Calculated properties

According to r2SCAN, the (001) surface of Nb5B6 [Cmmm] (ending in Nb2B4 over Nb3B2) has an E<sub>vac</sub> − E<sub>F</sub> of 4.3 eV.
According to r2SCAN, neutral Vac<sub>S</sub> in Bi<sub>3</sub>In<sub>5</sub>S<sub>12</sub> [C2/m] (site 4i at 0.19 0 0.35, S-rich) has a formation enthalpy of 1.6 eV.
According to HSE06, La<sub>Hf</sub> in polar orthorhombic HfO<sub>2</sub> [Pca2<sub>1</sub>] has a total magnetization for charge state q = 0 of 1 μ_B and a total magnetization for charge state q = -1 of 0 μ_B.
At the HSE06 level, the (102) surface plane of ZrSeS<sub>2</sub> [P2<sub>1</sub>/m] (outermost layer half a plane of S, subsurface half a plane of S, Zr, half a plane of S, Se, Se, half a plane of S and Zr, from the bulk band edges) shows a VBM depth below vacuum of 5.6 eV.
According to r²SCAN with HSE06 band edges, Vac<sub>Ir</sub> in Y<sub>3</sub>IrO<sub>6</sub> [R-3] (site 3a at 0 0 0, in the growth that favours it most) (remark: further charges may be stable) has a midgap formation energy of -2.33 eV.
At the r²SCAN+rVV10 level, the (010) surface of Rb4Zr6CCl18 [C2/m] (ending in Cl over 2 Cl) shows a surface relaxation Δz of the outer Cl atoms (relative to the slab center, outward positive) of -0.02 Å.
At the r²SCAN with HSE06 band edges level, Ta on U's site in UO2Cl2 [Pnma] (remark: further charges may be stable) shows a (+1/-1) defect level above the top of the valence band of 1.78 eV and a (+1/-1) defect level below the bottom of the conduction band of 1.65 eV.
According to r²SCAN+rVV10, ordered Sr<sub>0.5</sub>Ca<sub>1.5</sub>Pd [C2/m] has a d<sub>interlayer</sub> (bulk) of 7.18 Å and a shortest distance between atoms in adjacent layers of 4.00 Å.
At the r²SCAN+rVV10 level, the (001) surface plane of Sn<sub>2</sub>H<sub>3</sub>CPO<sub>3</sub>Cl<sub>2</sub> [P-1] (outermost layer Sn, subsurface Cl) shows a mean in-plane tensile surface stress of 0.0 N/m.
According to r2SCAN, the (10-10) surface of LaScPt2Si2 [P-3m1] (ending in LaSc over PtSi and, on the other side, ending in PtSi over PtSi) has a mean specific surface energy of 1.82 J/m2 and an isotropic part of the mean tensile surface stress of 0.4 N/m.
According to r²SCAN with HSE06 band edges, H<sub>i</sub> in Ca<sub>11</sub>Al<sub>14</sub>O<sub>32</sub> [C2] has a (+1/-1) defect level above the top of the valence band of 3.85 eV and a (+1/-1) defect level below the bottom of the conduction band of 1.05 eV.
At the r²SCAN with HSE06 band edges level, O<sub>N</sub> in SrC<sub>2</sub>O<sub>2</sub>N<sub>2</sub> [R3c] (site 18b at 0.04 0.13 0.38) shows a (+1/-1) defect level above the top of the valence band of 3.91 eV and a (+1/-1) defect level below the bottom of the conduction band of 1.47 eV.
According to DD-RSH-CAM, K<sub>Ba</sub> in Ba<sub>2</sub>OTe [P4/nmm] (site 2a at 0.75 0.25 0) (remark: further charges may be stable) has a (0/-1) defect level above the top of the valence band of 0.51 eV and a (0/-1) defect level below the bottom of the conduction band of 2.69 eV.
According to r2SCAN, the H<sub>i</sub>–Ga<sub>Si</sub> complex in zinc-blende Si<sub>0.5</sub>Ge<sub>0.5</sub> (an ordered alloy) has an association energy for Ga<sub>Si</sub>′ + H<sub>i</sub><sup>•</sup> ⇌ (Ga<sub>Si</sub>-H<sub>i</sub>)<sup>×</sup> (isolated defects minus complex) of 0.74 eV and an association energy for Ga<sub>Si</sub>′ + H<sub>i</sub>′ ⇌ (Ga<sub>Si</sub>-H<sub>i</sub>)′′ (isolated defects minus complex) of -0.32 eV.
At the r²SCAN+rVV10 with HSE06 band edges level, Se<sub>Mo</sub> in 3R-MoSeS (in the growth that favours it most) shows a midgap formation energy of 3.35 eV.
In the lab, SrZrO3 (Pnma) shows a formation enthalpy of -1767.3 kJ/mol (298 K). At the r2SCAN level, SrZrO3 [Pnma] shows an E<sub>f</sub> of -3.6 eV atom⁻¹.
According to HSE06, the (201) surface of stibnite Sb2S3 [Pnma] (ending in 2 Sb over 2 S, 2 S, S (out of SbS), Sb (out of SbS), Sb, half a plane of S and 2 S, from the bulk band edges) has a VBM depth below vacuum of 6.0 eV.
According to r2SCAN, the (110) surface plane of Sr<sub>5</sub>Ta<sub>5</sub>O<sub>17</sub> [Pnnm] (outermost layer O, subsurface O, SrO, O, Sr, O, TaO, TaO<sub>2</sub>, Sr (out of SrO) and Sr) has an E<sub>vac</sub> − E<sub>F</sub> of 3.2 eV.
According to r2SCAN, the (01-12) surface of Zr3NbC4 [R-3m] (ending in half a plane of C over half a plane of Zr, half a plane of C and ZrNb) has an E<sub>vac</sub> − E<sub>F</sub> of 4.4 eV.
At the r²SCAN+rVV10 level, the (011) surface plane of BaGa<sub>2</sub>Sb<sub>2</sub> [Pnma] (outermost layer Sb, subsurface Ga) shows a mean in-plane tensile surface stress of 1.1 N/m.
At the r2SCAN level, the (111) surface plane of A15 Nb<sub>3</sub>Te (outermost layer 3 Nb, subsurface Te) shows an E<sub>vac</sub> − E<sub>F</sub> of 3.5 eV.
At the HSE06 level, C<sub>6</sub>H<sub>3</sub>Ag<sub>2</sub>ClO<sub>4</sub>S [P2<sub>1</sub>/c] shows a calculated energy band gap of an isolated layer of 3.04 eV.
At the r2SCAN level, the (100) surface plane of Heusler ScCu<sub>2</sub>Al (outermost layer half a plane of Cu, subsurface ScAl) shows a surface energy of 1.9 J/m2.
At the HSE06 level, the (010) surface of Cs2Hg3I8·H2O [Cm] (ending in HgI over I, from the bulk band edges) shows an electron affinity (EA) of 4.2 eV.